Crystal & Space group & Case & Method & Mean atomic volume [A^3/atom] \\
\hline
ordered Ba$_{0.5}$Sr$_{0.5}$GeO$_{3}$ & No. 225 & - & r2SCAN & 11.5 \\
ordered NaBa$_{0.5}$Sr$_{0.5}$Sb & No. 115 & - & HISS & 39.2 \\
Sc$_{2}$FeCuCo$_{4}$C$_{2}$ & No. 139 & at 8 GPa & AM05 & 10.5 \\
TiPd$_{3}$Zn$_{2}$ & No. 123 & - & r2SCAN & 14.4 \\
ordered AuBr$_{0.5}$I$_{0.5}$ & No. 113 & - & r²SCAN+D3(BJ) & 29.8 \\
cubic GaSb & - & (110) in-plane biaxial strain of -1.5% & HSE06 & 28.3 \\
HfPdZnSi2 & I-4m2 & - & LAK & 15.7 \\
HfTa$_{3}$Nb$_{2}$Au$_{2}$ & No. 107 & - & MS1 & 17.8 \\